Calculated properties

Compound & Space group & System & Method & Remark & Result \\
\hline
isolated system of one neutral arsenic atom and one neutral tellurium atom & - & collision: head-on, energy: CM frame, electronic state: lowest found & scalar-relativistic MP2 & not checked against measurements & distance of closest approach r$_{0}$ at E = 1 eV 1.884 Å; distance of closest approach r$_{0}$ at E = 3 eV 1.812 Å; distance of closest approach r$_{0}$ at E = 10 eV 1.653 Å; distance of closest approach r$_{0}$ at E = 30 eV 1.437 Å; distance of closest approach r$_{0}$ at E = 100 eV 1.154 Å; distance of closest approach r$_{0}$ at E = 300 eV 0.909 Å \\
vitreous MgSiO$_{3}$ & - & reaction Si-O + H2O → Si-OH + H-O of one molecule with one Si-O bond, at one 1.71 Å bond selected for low product energy, attacked Si coordinated by 4 O, leaving O by 2 Si and 1 Mg, its other bonds at 112° and 112° to the breaking bond & PBE0-D3(BJ) on r²SCAN+rVV10 geometries & a learned potential made the glass & computed Γ-point band gap of the cell before the molecule is introduced 5.90 eV; computed zone-center band gap of the supercell with the intact molecule next to the reaction site 5.84 eV; computed band gap E$_{g}$ at Γ for the transition structure 5.95 eV; computed band gap E$_{g}$ of the simulation cell (Γ point, product) 6.27 eV \\
encounter complex for gas-phase conversion of Al(C$_{2}$H$_{5}$)$_{3}$ and SiH$_{2}$Cl$_{2}$ into Al(C$_{2}$H$_{5}$)$_{2}$Cl and SiH$_{2}$ClCH$_{2}$CH$_{3}$ by ligand exchange & - & spin-zero state & ωB97M-V//ωB97X-D3(BJ) & not checked against measurements & H(298 K) − ΣH(free reactants, 298 K) -27.6 kJ/mol \\
polar orthorhombic (Pca21) ZrO2 with Mg on 3.12% of the cation sites and compensating vacancies on 1.56% of the O sites & - & (111) film at -1% biaxial strain, one quasi-random Zr31MgO63 cell, single domain, axis 1 the long one and 3 along the polarization as counted from fluorite & r²SCAN & not checked against measurements & d33,f (clamped film, out-of-plane) -3.15 pm/V \\
(2×1)-O/Mo(110) with 1/2 ML of O at 3-fold sites & - & tetrakis(dimethylamido)hafnium adsorbed, surface cell area 1.12 nm² & transition-state theory on optB88-vdW//r²SCAN+rVV10 & not checked against measurements; the adsorbed molecule has a nearly broken bond & activation energy for molecular desorption from the Arrhenius equation at 250 °C 2.90 eV; log10 k$_{des}$ (k$_{des}$ in s⁻¹) for desorption of the intact molecule at 150 °C -10.7; log10 k$_{des}$ (k$_{des}$ in s⁻¹) for desorption of the intact molecule at 250 °C -4.0; log10 k$_{des}$ (k$_{des}$ in s⁻¹) for desorption of the intact molecule at 350 °C 0.4; log10 k$_{des}$ (k$_{des}$ in s⁻¹) for desorption of the intact molecule at 450 °C 3.6 \\
gaseous SnH2Br⁻ & - & singlet, anion of: bromodihydridotin & ωB97X-D3(BJ) & - & zero-point vibrational energy 0.329 eV \\
NH$_{2}$ on Cl-terminated Si$_{0.5}$Ge$_{0.5}$(100)-(2×1), with one Cl per dimer atom & - & coverage 0.82 per nm², reacted: its N on 1 Ge and 1 Si, inserted into a surface bond, and in the surface 1 Ge-Si bond opened & r²SCAN+rVV10 & not checked against measurements; electrons probably enter the slab's conduction band, so it's sensitive to the cell and method; one random arrangement of the alloy; other products may be lower & reactive adsorption energy from the gas (negative if exothermic) -2.21 eV \\
SiH3(NMe2) adsorbed on a free monolayer of h-BN & - & molecular adsorption, coverage 0.74 nm⁻² & rev-vdW-DF2//r²SCAN+rVV10 & not checked against measurements & ΔE$_{ads}$ (negative means binding) -0.42 eV \\
Si-N bond-breaking reaction in wet etching of silicon nitride (modeled as a Si(NHSiH$_{3}$)$_{3}$-NH$_{2}$ cluster) by aqueous HF$_{2}$⁻ with NH$_{4}$⁺ & - & 3 additional explicit water molecules, 1 M preassociated etchant, associative pathway & ωB97M-V/SMD//B3LYP-D4 & this method missed its lab check; ωB97M-V's Si-N barriers are far below those from measured etch rates & overall free-energy barrier ΔG‡ (25 °C, largest climb from the reactants or any earlier minimum) 31.2 kJ/mol; log10 of the per-bond transition state theory rate in s⁻¹ at 25 °C with 1 M preformed etchant complex 7.3 \\
β-Si$_{3}$N$_{4}$(0001) functionalized with NH$_{2}$ at 6.0/nm² and NH at 6.0/nm² & - & band of the antisymmetric N-C stretch of CH3 bonded to N (mixed with the skeletal bend at Si bonded to two C and two N; one mode per cell) at the reacting site after the step N-H* + SiMe2(NMe2)2 → N-SiMe2(NMe2)* + HNMe2, 1.5 nm² surface cell & GGA-PBEsol & not checked against measurements; the product may have lower forms; rough, from few k-points & in-plane IR intensity per cell (x + y) 51 km/mol \\
polar o-phase of ZrO$_{2}$ (space group Pca2_1) doped with Mo at 12.5% of cation sites and charge-balanced by vacancies on 6.25% of cation sites & - & stress-free, Zr$_{26}$Mo$_{4}$O$_{64}$ SQS supercell, one configuration & LDA & not checked against measurements & unit-cell parameter a 5.211 Å; cell length b 4.999 Å; lattice parameter c 5.035 Å \\
pseudomorphic Nb on bare ZrN(100) & - & 1 monolayer & r²SCAN+rVV10 & - & Φ 4.00 eV; minimum interatomic distance between the first monolayer and substrate N 2.10 Å; atoms-in-molecules (AIM) charge per atom of the first layer 0.12 e; absolute Hirshfeld spin moment per atom of the top layer 0.53 μ_B; ε$_{d}$ − E$_{F}$ (top layer) 0.57 eV \\
cubic yttrium oxide & - & F atom occupying an O lattice site neighboring an O monovacancy (F$_\text{O}$–V$_\text{O}$), charge +1, atom: F with 4 Y at 2.35 to 2.41 Å and 4 O at 2.83 to 2.89 Å, part of the defect & r²SCAN & - & ground-state Bader charge of F -0.89 e \\
a-GaZnO (Ga:Zn = 2:1) & - & O atom (bonded to 2 Ga and 1 Zn; 3.26 Å from the defect) (the higher in coupling of 2 such) at an O vacancy (charge +2; the missing O was bonded to 3 Ga; nearest metals Ga at 2.4 Å, Ga at 2.5 Å, Ga at 2.6 Å, Ga at 2.8 Å and Zn at 3.0 Å) & HSE06 on r²SCAN geometries & such values missed their lab check; a learned potential made the glass; includes a lasting rearrangement of the glass & C_Q(¹⁷O) 4.33 MHz \\
surface reaction CNH* → CN* + H* on the Si-terminated IrSi(011) surface (axes b < a < c) & - & - & rev-vdW-DF2 & - & N-H separation at the saddle point for the dissociating bond 1.40 Å; rigid-slab imaginary frequency at the first-order saddle point, given as a positive number 1289 cm⁻¹; q$_{Bader}$(ads) at the TS -0.88 e; zero-point vibrational energy correction to the forward reaction barrier -0.20 eV \\
gas-phase reaction TaI5 + H2O → TaI4(OH) + HI & - & - & transition-state theory on PBE0-D3(BJ) & not checked against measurements; the barrier from the reactants' complex may be much higher & log10 k$_{eff}$ (s⁻¹) per molecule at 100 Pa co-reactant pressure and 200 °C 0.8; log10 k$_{eff}$ (s⁻¹) per molecule at 100 Pa co-reactant pressure and 300 °C 1.1; log10 k$_{eff}$ (s⁻¹) per molecule at 100 Pa co-reactant pressure and 400 °C 1.4 \\
bare W(110) versus amorphous Si3N4 with 4.3 NH2 and 4.3 NH per nm² & - & initial uptake of HfI4 after the inhibitor aniline (100 Pa; a layer with a one-molecule gap in each cell wherever it stays), precursor at 10 Pa & transition-state theory on optB88-vdW//r²SCAN+rVV10 (no better than guessing on published processes) & r2SCAN+rVV10 missed its lab check on sticking probabilities; first steps on ideal surfaces, not a film's selectivity; one patch of a glass that a learned potential made; the slab has a lower form; this approach missed its lab check on selectivity; uptake on Si3N4 may be too high; uptake on W(110) may be too high & log10 of the relative uptake rate on W(110) versus Si$_{3}$N$_{4}$ at 150 °C 0.0; log10 of the relative uptake rate on W(110) versus Si$_{3}$N$_{4}$ at 250 °C 0.0; log10 of the relative uptake rate on W(110) versus Si$_{3}$N$_{4}$ at 350 °C 0.0 \\
gaseous Mn(allyl)⁺ & - & sextet, cation of: (allyl)manganese & ωB97X-D3(BJ) & - & Hirshfeld atomic charge of Mn 0.84 e; Hirshfeld charge of the allyl group 0.15 e; net Hirshfeld spin population at the Mn site 4.71; Hirshfeld spin population on the allyl ligand 0.28 \\
Pca2₁ ZrO$_{2}$ with Al on 6.25% and Ta on 6.25% of the cation sites & - & mechanically free, single Zr$_{28}$Al$_{2}$Ta$_{2}$O$_{64}$ SQS, monodomain, long axis as 1, polarization as 3, sign of P taken from the fluorite reference & r²SCAN+rVV10 & not checked against measurements & piezoelectric strain constant d$_{33}$ -2.6 pm/V; piezoelectric strain constant d$_{31}$ -6.1 pm/V; piezoelectric strain constant d$_{32}$ -3.0 pm/V; piezoelectric strain constant d$_{15}$ -5.4 pm/V; piezoelectric strain constant d$_{24}$ 10.6 pm/V; d$_{33}$,f of a substrate-clamped film along the c axis -4.98 pm/V \\
Si$_{32}$C$_{16}$O$_{48}$H$_{32}$ model of organosilicate glass (SiCOH) in which one bridge in four is CH$_{2}$ & - & reaction Si-O + HBr → Si-Br + H-O of one molecule with one Si-O bond, scissile bond of 1.63 Å chosen to give a low-energy transition structure, attacked Si center bearing 3 O and 1 C, departing O 2-fold coordinated by Si with a bond angle of 130° & r²SCAN on r²SCAN+rVV10 geometries & the same calculation in r2SCAN+rVV10 missed its lab check on reaction energies; the glass is a bond-switching model; the attacked bond doesn't fully break & energy change on reaction, starting from the free gas and the gas-free glass (negative when favoured) 0.87 eV \\
a-GaZnO (Ga:Zn = 5:1) & - & Zn atom (bonded to 4 O; 3.66 Å from the defect) at an O vacancy holding two H (charge 0; as two H on metals; the missing O was bonded to 3 Ga; nearest metals Ga at 1.6 Å, Ga at 2.0 Å, Ga at 2.1 Å, Ga at 3.5 Å and Ga at 3.5 Å) & r²SCAN & not checked against measurements; a learned potential made the glass; with the core hole its sign may differ & initial-state contribution to the Zn 1s binding energy shift from the average over Zn atoms in the defect-free film 0.16 eV; initial-state Zn 1s core-level binding energy shift relative to the same atom in the defect-free structure 0.22 eV \\
a-InGaZnO$_{4}$ at a low density of 4.75 g/cm³ & - & Ga atom (neighbours O at 1.80, 1.81, 1.84 and 1.88 Å; nearest metal In at 2.99 Å; 2.21 Å from the defect) at an O vacancy (charge +2; the missing O was bonded to 3 In and 1 Ga; nearest metals In at 2.0 Å, Ga at 2.2 Å, In at 2.4 Å, In at 2.8 Å and Zn at 3.5 Å) & r²SCAN & such values missed their lab check; a learned potential made the glass & ⁷¹Ga quadrupole coupling C_Q (eQV_zz/h) 11.7 MHz; electric field gradient asymmetry parameter 0.67 \\
ligand substitution [Bi(H$_{2}$O)$_{8}$]³⁺ + C$_{2}$H$_{2}$N$_{3}$⁻ → [Bi(C$_{2}$H$_{3}$N$_{3}$)(OH)(H$_{2}$O)$_{4}$]²⁺ + 3 H$_{2}$O in water & - & ligand, in any protonation state: 1,2,4-triazole & ωB97M-V/C-PCM//B3LYP-D4 with no outer waters & the same calculation in ωB97M-V/SMD missed its lab check & log10 of the stability constant at 25 °C 21.9 \\
non-crystalline SiO$_{2}$ with 4.1 surface OH groups per square nanometer & - & reaction [C2H3O2]* + Mo(CO)6 → [C2H3O2]Mo(CO)5* + CO at a full inhibitor layer of acetic acid (bound by AcOH + OH* → C2H3O2* + H2O; 3.4 per nm²), less one molecule per cell,, surface cell area 1.45 nm² & r²SCAN+rVV10 & one patch of a glass that a learned potential made; the slab has a lower form & r‡(Mo–O) for the reacting atoms 2.64 Å; r‡(Mo–C) for the reacting atoms 2.84 Å \\
surface reaction Zn(C2H5)(ads) + RuF5(ads) → Zn(C2H5)F(ads) + RuF4(ads) on Ru(0001) & - & - & harmonic transition-state theory on optB88-vdW//rev-vdW-DF2 & the same calculation in rev-vdW-DF2 missed its lab check on barriers; further bonds break past the saddle & common logarithm of the rate constant of the forward reaction in s⁻¹ per site, at 200 °C and unit coverages 12.4; common logarithm of the rate constant of the forward reaction in s⁻¹ per site, at 300 °C and unit coverages 12.4; common logarithm of the rate constant of the forward reaction in s⁻¹ per site, at 400 °C and unit coverages 12.4; log10 of the reverse rate constant in s⁻¹ at 300 °C, per site at unit coverages 8.4 \\
TiH(NH)F(a) → TiH(NH)(a) + F(a) on TiN(100)-N/Ti & - & - & rev-vdW-DF2 & this method missed its lab check & transition-state energy relative to the adsorbed reactant 1.83 eV \\
Ni$_{2}$In$_{3}$ & P$\bar{3}$m1, no. 164 & structure optimized with r2SCAN & HSE06 + Boltzmann transport with a constant mean free path & the same calculation in r2SCAN missed its lab check & weak-field ordinary Hall coefficient at 295 K with the magnetic field along the a axis 1.45 ×10⁻¹⁰ m³/C; initial slope dρ_H/dB of the ordinary Hall resistivity at 295 K for B ∥ c (negative if electron-like) 2.69 ×10⁻¹⁰ m³/C; orientationally averaged weak-field ordinary Hall coefficient at 295 K 1.86 ×10⁻¹⁰ m³/C \\
cobalt disilicide & Fm$\bar{3}$m, no. 225 & unsupported (100) film with a thickness of 0.71 nm, made, 5 atomic planes, Si termination on each side, ordered Cl adsorption on the top surface at 7.1 atoms nm⁻², [011] transport at 300 K & PBEsol on rescaled r²SCAN geometries & not checked against measurements & G$_{ball}$/W 6.76 G₀/nm; conductance per unit cross-section in the ballistic limit 0.740 ×10¹⁵ S/m²; Sharvin conductance per unit area relative to the bulk value 0.920; bulk-normalized conductivity (CRTA, same τ as bulk) 0.750; ballistic conductance normalized to the clean-film value in the same crystallographic direction 0.998 \\
gas-phase reaction Al(CH3CH(CH2)CH3)2(CH3) → AlH(CH3CH(CH2)CH3)(CH3) + CH3C(CH2)CH3 & - & - & ωB97M-V//PBE0-D3(BJ) & this method missed its lab check & ΔH$_{r}$(T = 298 K) 105.4 kJ/mol \\
Br-adsorbed NiAl(110) (θ = 1.1 Br/nm², initially adsorbate-free surface) & - & 0.92 nm² supercell & r²SCAN+rVV10 & - & number of back bonds broken in the simulation cell 0.0 \\
hydroxylated α-Al2O3(0001), with 15.3 bridging OH per nm² & - & O atom (in C2F3O2; bonded to C, and to Al of the surface) of the adsorbed product of the step OH* + CF3COOH → O2CCF3* + H2O, coverage 0.73 per nm² & PBEsol ΔSCF on r²SCAN+rVV10 geometries & its lab check passed, but had no case like this; the product may have lower forms & O 1s binding energy (referenced to the vacuum level of the adsorbate-free surface, calibrated to one measured line) 536.79 eV; O 1s BE shift from the substrate signal 2.45 eV \\
isolated system of one neutral bromine atom and one neutral cesium atom & - & collision: head-on, energy: CM frame, electronic state: lowest found & scalar-relativistic PBE0 & not checked against measurements & distance of closest approach r$_{0}$ at E = 1 eV 2.164 Å; distance of closest approach r$_{0}$ at E = 3 eV 2.071 Å; distance of closest approach r$_{0}$ at E = 10 eV 1.864 Å; distance of closest approach r$_{0}$ at E = 30 eV 1.580 Å; distance of closest approach r$_{0}$ at E = 100 eV 1.244 Å; distance of closest approach r$_{0}$ at E = 300 eV 0.949 Å \\